Computed values

| Crystal | Symmetry | Theory | Shear modulus μ [GPa] | Young's modulus [GPa] |
|---|---|---|---|---|
| Cr2SiO4 | Fddd, #70 | r2SCAN+rVV10 | 71 | 180 |
| Cu2NiSiO5 | C2/m | r2SCAN+U | 52 | 137 |
| BaHfN2 | P4/nmm, #129 | DFT-r2SCAN | 45 | 119 |
| Ag2HgGeS4 | Pc, #7 | DFT-r2SCAN | 15 | 41 |